First-principles data

With PET-MAD-S 1.6 (machine-learned potential), we obtain for a neutral strontium-on-magnesium antisite defect in MgSr4Li (I422) (24-atom supercell, referenced to the pure elements) a defect formation energy of 0.61 eV. With PBEsol, we obtain for CdRb2ICl3 (Immm) a density of 3.473 g/cm³, a mean distance to the nearest neighbour of 2.797 Å, a lattice constant a of 5.288 Å, a lattice constant b of 5.748 Å, a lattice constant c of 16.26 Å and a mean distance from Cl to its nearest neighbour of 2.602 Å. Experiment gives ZnSe (F-43m) an electron affinity of 4.09 eV (300 K). With PBE, we obtain for the (11-20) surface of wurtzite ZnSe (P63mc) (11.9 Å film) an electron affinity of 3.75 eV. With PBE, we obtain for a (110) slab of Zn2NiPd (Pmmm) (6.5-Å-thick slab) a work function of 4.69 eV. Calculations on a (10-10) slab of Ga5AlN6 (P31m) (14.4-Å-thick slab) with HSE06@PBE yield a calculated smallest direct gap of 3.195 eV. With r2SCAN, we obtain for a (10-10) slab of CrMo3N4 (P-3m1) (4.9-Å-thick slab) (remark: doubtful) a density of states within about 0.2 eV of the Fermi level of 0.500 states/eV per atom. With PBE+D3(BJ), we obtain for a two-dimensional crystal of 2H-WSSe (2-layer) (remark: doubtful) an ionization potential of 4.31 eV. Calculations on phosphorus substituting for selenium in W2S3Se (P3m1) (1/4 substitution) with LDA (remark: doubtful: it includes the strain energy of another functional's geometry) yield a substitution energy of 1.24 eV. With MACE-MPA-0+D3(BJ) (machine-learned potential), we obtain for GaIn2Sc3N6 (C2/m) a shear modulus (Hill average) of 119.8 GPa, a Young's modulus (Hill average) of 298.8 GPa, a highest zone-centre vibration of the computed cell of 556.5 cm⁻¹ and an energy of mixing from ScGaN2 and ScInN2 in the P4/mmm structure of 1.936 meV/atom. With PBEsol, we obtain for AlGa5P6 (Cm) an energy of formation of -0.43 eV per atom. With r2SCAN, we obtain for a two-dimensional crystal of MoTe4Br (P-1) (2-layer) (remark: doubtful) a hole mass (harmonic mean over directions) of 0.921 m_e. Calculations on titanium substituting for yttrium in YAlO3 (yttrium monoaluminate) (Imma) (1/8 substitution) with PBE yield a net spin moment of the cell of 1 μB and a largest spin moment on one atom of 0.891 μB.